We ran phonons alone in r2SCAN, at 300 K on BrLa (P63/mmc, no. 194) and found that its mean free path of electrons at 300 K in r2SCAN is 11.5 nm. When ThHg3 (P63/mmc) is calculated with phonons alone in PBEsol, at 300 K, the mean free path of electrons at 300 K is 6.3 nm. We ran r2SCAN on Ca2O6ScTa (R3, no. 146) and found that its net magnetic moment is 0.00 μB/atom. When C4KN3 (Pmmn, no. 59) is calculated with r2SCAN, the formation energy is 0.12 eV/atom. We ran r2SCAN+rVV10 on La3Ge3Cl2 (C2/m) and found that its highest plasma frequency of any direction is 2.83 eV and its ratio of the middle to the lowest plasma frequency is 2.2. We ran r2SCAN+rVV10 on AlRbSi2Te6 (P1, no. 1) and found that its theoretical band gap is 1.77 eV. We ran r2SCAN on O13TeTl2V4 (P1, no. 1) and found that its formation energy is -2.05 eV/atom. We ran HSE06 on O4ReTl (Cmc21, no. 36) and found that its theoretical band gap is 4.46 eV.